Q: What does DFT-PBE give for Ti4C3N in Pm-3m?
A: The volumetric mass density is 5.007 g cm⁻³, the mean nearest-neighbour (NN) spacing is 2.155 Å, the cell length a is 4.311 Å and the Ti-site bond length averaged over the 6 nearest neighbours is 2.155 Å.